DFT results

## ordered CaZr$_{0.5}$Ti$_{0.5}$O$_{3}$ [No. 87]
r²SCAN results
remark: doubtful: it includes the strain energy of another functional's geometry
formation energy: -3.5 eV/atom